First-principles data

* Pt3Cr(SO4)4 [P-1]: r2SCAN (remark: the magnetic order is undecided) largest atom-resolved magnetic moment 3.06 μB, μ_0M_s 0.13 T
* tetragonal Mo4VGe3 [I4/mcm, no. 140], (110)-oriented surface: RPBE hydrogen adsorption energy calculated with the RPBE functional -0.47 eV